Task: estimate the RPBE result for Ag at the Σ3 (111)[1-10] symmetric tilt grain boundary in bcc W (1.44 solute atoms per nm²) (remark: the same calculation in r2SCAN missed its lab check).
Answer: ΔE$_{seg}$ of the lowest-energy segregation site vs. the most stable bulk W site (negative = favourable) -1.30 eV